[r2SCAN+rVV10] hydroxylated monoclinic HfO2(-111), with 2.3 terminal OH and 2.3 bridging OH per nm², reaction O-Hf(C5H5)(NMe2)2* + OH → O-Hf(C5H5)(NMe2)(OH)* + NMe2 (ligand's substitution by a radical; following O-H* + HfCp(NMe2)3 → O-Hf(C5H5)(NMe2)2* + HNMe2; the grafted Hf is bonded to two O of the surface), 1.31 nm² cell: length of the new Hf-O bond in the product = 2.10 Å
[transition-state theory on optB88-vdW//r2SCAN+rVV10] bare Ru(0001), tricarbonyl(trimethylenemethane)ruthenium adsorbed on a full inhibitor layer of butylamine (bound by BuNH2 → C4H10N* + ½ H2; 2.5 per nm²), 1.57 nm² cell (remark: not checked against measurements; it binds more strongly between the inhibitors; with estimated vibrations): Arrhenius activation energy of molecular desorption (250 °C) = 0.69 eV, log10 of the rate constant of molecular desorption in s⁻¹ (150 °C) = 9.3, log10 of the rate constant of molecular desorption in s⁻¹ (250 °C) = 10.9, log10 of the rate constant of molecular desorption in s⁻¹ (350 °C) = 11.9
[LAK on r2SCAN geometries] low-density amorphous InGaZnO₄ (4.75 g/cm³), O atom (bonded to 2 In, 1 Ga and 1 Zn at 1.88 to 2.36 Å), pristine, quenched model 1 (remark: such values missed their lab check; a learned potential made the glass): quadrupole coupling C_Q of ¹⁷O = 3.86 MHz
[r2SCAN ΔSCF] α-quartz SiO2 (P3221), interstitial H next to interstitial O, charge +1, atom: O with 1 O at 1.46 Å and 2 Si at 1.75 to 1.76 Å, bonded to the defect's own O (remark: such values missed their lab check; less sure, as charge may have moved towards the hole): core-level O 1s binding-energy shift (relative to the perfect crystal) = 4.00 eV, final-state (screening) part of the O 1s shift (relative to the perfect crystal) = -0.75 eV
[r²SCAN] diamond cubic Si (Fd-3m), In on Si's site next to interstitial Li, charge 0 (remark: such values missed their lab check; one k-point can split like atoms by about 0.3 eV; the frozen core may make Si's shifts 10 to 20% too large): initial-state Si 2p binding-energy shift from the perfect crystal (mean over 3 atoms 2.4 Å from the defect's centre) = -0.33 eV, initial-state Si 2p binding-energy shift from the perfect crystal (mean over 3 atoms 3.2 Å from the defect's centre) = 0.16 eV, initial-state Si 2p binding-energy shift from the perfect crystal (one atom 3.7 Å from the defect's centre, the lower in value of 2 sorts there) = -0.40 eV, initial-state Si 2p binding-energy shift from the perfect crystal (mean over 3 atoms 3.7 Å from the defect's centre, the higher in value of 2 sorts there) = 0.20 eV, initial-state Si 2p binding-energy shift from the perfect crystal (one atom 4.0 Å from the defect's centre) = -0.05 eV, initial-state Si 2p binding-energy shift from the perfect crystal (mean over 3 atoms 4.8 Å from the defect's centre) = -0.09 eV
[r²SCAN] alpha-alumina (R-3c, No. 167), defect pair of a fluorine atom occupying an oxygen lattice site and a missing aluminum atom (FO–VAl), defect charge of -2: Bader charge of Al (one atom 5.7 Å from the defect's centre) = 2.50 e, Bader charge of Al (one atom 5.8 Å from the defect's centre) = 2.50 e